Simulation summary

Compound  Symmetry  Functional  Average volume per atom [Å3/atom]
CsAlSe2  C2/c  r²SCAN  34.8
ordered CdSn<sub>0.5</sub>Ge<sub>0.5</sub>N<sub>2</sub>  I-4, no. 82  r²SCAN  14.3
FeTi<sub>2</sub>O<sub>6</sub>  P4<sub>2</sub>/mnm, no. 136  r²SCAN+U  10.4
AlB<sub>31</sub>N<sub>32</sub>  P-43m, no. 215  r²SCAN  6.0